{"formula": "aqueous-phase [Bi(C2H3N3)(OH)(H2O)4]2+", "case": "pentagonal pyramidal, singlet, ligand bound by 1 ring N, protonated at ring N; ligand, in any protonation state: 1,2,4-triazole", "xc": "B3LYP-D4/C-PCM with no outer waters", "Bi–N_ring bond distance [angstrom]": 2.520, "Bi–O(hydroxo) bond length [angstrom]": 2.111, "distance from Bi to the nearest coordinated water oxygen [angstrom]": 2.475, "longest Bi–O(H2O) bond [angstrom]": 2.586}
{"formula": "aqueous-phase [Bi(C3H4N2)(OH)(H2O)5]2+", "case": "distorted pentagonal bipyramidal, singlet, ligand bound by 1 ring N, protonated at ring N; ligand, in any protonation state: imidazole", "xc": "B3LYP-D4/C-PCM with no outer waters", "Bi–N_ring bond distance [angstrom]": 2.395, "Bi–O(hydroxo) bond length [angstrom]": 2.140, "distance from Bi to the nearest coordinated water oxygen [angstrom]": 2.509, "longest Bi–O(H2O) bond [angstrom]": 2.820}